Calculated properties

1. MgCdHg2Se4 (space group P-1), +2.4% biaxial strain in the (010) plane: r²SCAN d_max from Hg to its first coordination shell 2.499 Å, strain perpendicular to the (010) plane -1.772 %